* Cd2HgZnTe4 (#8), +4.5% shear strain between [001] and [010]: HSE06 avg. NN distance rNN 2.747 Å, min. Hg–1NN distance 2.820 Å, first-shell Hg bond distance (max.) 2.835 Å
* CuCdHgGaS4 (#82), on the lattice of CuCdHgGaSe4: r2SCAN avg. NN distance rNN 2.470 Å, ⟨d⟩ from the S site to its 4 NNs 2.551 Å
* Sn2BiScSe2S3 (#8), +3.6% biaxial strain in the (001) plane, other dimensions held: HSE06 avg. NN distance rNN 2.608 Å, min. Sc–1NN distance 2.520 Å, first-shell Sc bond distance (max.) 2.978 Å
* BeAu2GeSe4 (#40), on the lattice of BeAg2GeSe4: PBEsol avg. NN distance rNN 2.332 Å, ⟨d⟩ from the Au site to its 4 NNs 2.566 Å
* CrPt9Au2 (#123), on the lattice of CrPt9Cu2: PBEsol avg. NN distance rNN 2.682 Å, ⟨d⟩ from the Au site to its 12 NNs 2.745 Å
* Au3Ag2Zn (#65), -1.5% uniaxial strain along [100], other dimensions held: r2SCAN avg. NN distance rNN 2.790 Å, min. Ag–1NN distance 2.799 Å, first-shell Ag bond distance (max.) 2.982 Å
* BiN2F5 (Immm), on the lattice of SbN2F5: HSE06+D3 avg. NN distance rNN 1.751 Å, ⟨d⟩ from the Bi site to its 6 NNs 1.979 Å
* C6H6N2O4S (#9), +0.75% shear strain between [001] and [010]: HSE06+D3 avg. NN distance rNN 1.179 Å, min. O–1NN distance 1.223 Å, first-shell O bond distance (max.) 1.425 Å
* Fe7AlN2 (#123), on the lattice of Fe7InN2: PBEsol avg. NN distance rNN 2.026 Å, ⟨d⟩ from the Al site to its 12 NNs 2.640 Å
* CoPt3 (#12), spins up-up-down-down: PBEsol avg. NN distance rNN 2.613 Å
* CrGaB2O6 (#148), spins 120° spiral: PBEsol avg. NN distance rNN 1.504 Å
* BaNa2GeSSe3 (#8), +2% biaxial strain in the (001) plane, other dimensions held: HSE06 avg. NN distance rNN 2.553 Å, min. Se–1NN distance 2.362 Å, first-shell Se bond distance (max.) 2.373 Å
* TaW2SnS8 (#156), +3% uniaxial strain along [11-20], other dimensions held: r²SCAN+D3(BJ) avg. NN distance rNN 2.463 Å, min. Sn–1NN distance 2.521 Å, first-shell Sn bond distance (max.) 2.541 Å
* CoCr2SnO6 (R3), on the lattice of MnCr2SnO6: r2SCAN avg. NN distance rNN 2.005 Å, ⟨d⟩ from the Co site to its 6 NNs 2.131 Å
* V2MoO6 (#162), on the lattice of Nb2MoO6: r2SCAN avg. NN distance rNN 2.031 Å, ⟨d⟩ from the V site to its 6 NNs 2.031 Å
* TiNi6Ga (#123), +5.4% shear strain between [100] and [001]: r2SCAN avg. NN distance rNN 2.432 Å, min. Ti–1NN distance 2.451 Å, first-shell Ti bond distance (max.) 2.579 Å
* In2Ga5PSb6 (R3m), +3.6% uniaxial strain along [0001], other dimensions held: r2SCAN avg. NN distance rNN 2.664 Å, min. In–1NN distance 2.780 Å, first-shell In bond distance (max.) 2.895 Å
* C40 TiSi2 (#180), +2% biaxial strain in the (10-10) plane, other dimensions held: r2SCAN avg. NN distance rNN 2.607 Å, min. Si–1NN distance 2.595 Å, first-shell Si bond distance (max.) 2.812 Å
* KNa2YCl6 (#146), +3% biaxial strain in the (0001) plane, other dimensions held: HSE06 avg. NN distance rNN 2.750 Å, min. Y–1NN distance 2.659 Å, first-shell Y bond distance (max.) 2.664 Å
* Co4NiAl3 (#99), +2.25% shear strain between [001] and [100]: PBEsol avg. NN distance rNN 2.379 Å, min. Ni–1NN distance 2.354 Å, first-shell Ni bond distance (max.) 2.543 Å
* Sr2Ca2Sb2S (#139), +2.25% shear strain between [001] and [110]: HSE06 avg. NN distance rNN 2.922 Å, min. Ca–1NN distance 2.595 Å, first-shell Ca bond distance (max.) 2.595 Å
* ZrMn6GaPb5 (#187), on the lattice of ZrMn6GaGe5: PBEsol avg. NN distance rNN 2.502 Å, average distance from the Pb site to its first coordination shell 2.557 Å
* HgCd2SnS4 (#65), on the lattice of HgPb2SnS4: r2SCAN avg. NN distance rNN 2.904 Å, ⟨d⟩ from the Cd site to its 6 NNs 2.915 Å
* VCu (#123): r2SCAN (remark: doubtful) avg. NN distance rNN 2.492 Å, c-axis lattice parameter 3.963 Å
* HfPt2Se5Te (P3m1), +1.5% biaxial strain in the (0001) plane, other dimensions held: r²SCAN+rVV10 avg. NN distance rNN 2.601 Å, min. Hf–1NN distance 2.661 Å, first-shell Hf bond distance (max.) 2.878 Å
* Nb4InGaC2 (P-6m2), -2.4% biaxial strain in the (0001) plane, other dimensions held: r2SCAN avg. NN distance rNN 2.343 Å, min. Ga–1NN distance 2.784 Å, first-shell Ga bond distance (max.) 3.084 Å
* Zr2InN (#194), +2.25% shear strain between [0001] and [1-100]: r2SCAN avg. NN distance rNN 2.469 Å, min. N–1NN distance 2.262 Å, first-shell N bond distance (max.) 2.287 Å
* Cu2ZnSiSe4 (#31), +2% biaxial strain in the (010) plane, other dimensions held: HSE06 avg. NN distance rNN 2.365 Å, min. Zn–1NN distance 2.471 Å, first-shell Zn bond distance (max.) 2.556 Å
* ZrNbSe2Te2 (P-3m1), on the lattice of ZrTiSe2Te2: r²SCAN+rVV10 avg. NN distance rNN 2.762 Å, ⟨d⟩ from the Nb site to its 6 NNs 2.655 Å
* HfFe2Pd9 (#123), +2% biaxial strain in the (110) plane, other dimensions held: PBEsol avg. NN distance rNN 2.740 Å, min. Fe–1NN distance 2.732 Å, first-shell Fe bond distance (max.) 2.799 Å
* MoAu3Ni (#15), on the lattice of MoPt3Ni: r2SCAN avg. NN distance rNN 2.644 Å, ⟨d⟩ from the Au site to its 12 NNs 2.738 Å
* Nb2CoIrCu8 (#115), on the lattice of Nb2CoIrNi8: r2SCAN avg. NN distance rNN 2.446 Å, ⟨d⟩ from the Cu site to its 6 NNs 2.330 Å